Computed values

At the LDA level, Pca2_1 ZrO₂:(La,Gd) with 3.12% La and 3.12% Gd on the cation sublattice and 1.56% charge-compensating V_O on the O sublattice (stress-free, one quasi-random Zr30LaGdO63 cell, single domain, axis 1 the long one and 3 along the polarization as counted from fluorite) (remark: not checked against measurements) shows an elastic constant C44 of 82 GPa, an elastic constant C55 of 84 GPa and an elastic constant C66 of 114 GPa. According to PBEsol (partly with r2SCAN force constants) + T-matrix and Boltzmann transport, an interstitial chlorine atom (Clᵢ) in 3C-SiC (F4̄3m) (charge +1, no free-carrier scattering, 1e20 defects/cm³) (remark: the same calculation in r2SCAN missed its lab check on dopants that give free carriers; the defect's scattering is probably a little low; from a small supercell, whose images affect the defect strongly) has a mean phonon-defect scattering rate from the force-constant change alone (2 THz) of 0.093 ns⁻¹, a mean phonon-defect scattering rate from the force-constant change alone (3 THz) of 0.58 ns⁻¹, a mean phonon-defect scattering rate from the force-constant change alone (4 THz) of 2.5 ns⁻¹, a mean phonon-defect scattering rate from the force-constant change alone (6 THz) of 30 ns⁻¹, a mean phonon-defect scattering rate from the force-constant change alone (8 THz) of 110 ns⁻¹ and a mean phonon-defect scattering rate from the force-constant change alone (12 THz) of 81 ns⁻¹. At the RPBE//rev-vdW-DF2 level, the decomposition of surface-bound CH₃C(CH)OH to surface-bound CH₃C(C)OH and hydrogen adatom on Rh(111) (remark: not checked against measurements) shows a reaction energy (each species adsorbed separately) of -0.66 eV. According to r2SCAN + Boltzmann transport with a constant mean free path, LaRuGe₃ (I4mm) (r2SCAN structure) (remark: this method missed its lab check; the bands' parts of the mean Hall coefficient nearly cancel, so unequal scattering could change even its sign) has an apparent carrier density from the size of the mean Hall coefficient at 295 K of 10.3 ×10²² cm⁻³ and a Hall mobility at 295 K per nm of mean free path of 0.330 cm²/(V s). At the ωB97X-D3(BJ) level, the gas-phase reaction Si(OCH3)3(CH2CH2CH3) + Si(NH2)4 → Si(NH2)3(NHSi(OCH3)2(CH2CH2CH3)) + CH3OH (second reactant: a molecular model of an amino group; surface modeled: silicon nitride) shows a Si-N distance (new bond in the first product) of 1.71 Å, a Si-N Mayer bond order (new bond in the first product) of 1.17, a Hirshfeld charge on the Si at the reaction site in the first product of 0.50 e, a H-O distance (new bond in the second product) of 0.96 Å and a H-O Mayer bond order (new bond in the second product) of 0.98. According to ωB97M-V//ωB97X-D3(BJ), the dissociation of gaseous AlBrI⁺ into AlBr and I⁺ (remark: not checked against measurements) has a dissociation energy at 0 K of 4.39 eV. According to r2SCAN+rVV10, GaN (wurtzite), B content 12.5% of cation sites (stress-free, one quasi-random Ga42B6N48 cell, single domain) (remark: this method missed its lab check) has a piezoelectric constant d31 of -0.8 pm/V and a piezoelectric constant d15 of -1.9 pm/V. According to transition-state theory on rev-vdW-DF2//r2SCAN+rVV10, the reaction O-H* + HfCpCl3 → O-HfCl3* + CpH (HfCpCl3 = trichloro(cyclopentadienyl)hafnium) at a full inhibitor layer of bis(dimethylamino)dimethylsilane (bound by SiMe2(NMe2)2 + H* → SiC4H12N* + C2H7N; 1.7 per nm²) on a-HfO₂ slab with 6.7 surface OH per nm² (1.19 nm² cell, gas at 10 Pa) (remark: not checked against measurements; one patch of a glass that a learned potential made; with estimated vibrations) has a log10 of the net rate per site in s⁻¹, ignoring competing reactions (150 °C) of -12.4, a log10 of the net rate per site in s⁻¹, ignoring competing reactions (250 °C) of -10.4 and a log10 of the net rate per site in s⁻¹, ignoring competing reactions (350 °C) of -9.0.